We ran r²SCAN on ScMg2In (P4/mmm, No. 123) and found that its volume-normalised absorption cross-section of a small spherical particle in water over 400–700 nm is 19 μm²/μm³ and its volume-normalised absorption cross-section of a small spherical particle in water over 700–1350 nm is 6.7 μm²/μm³.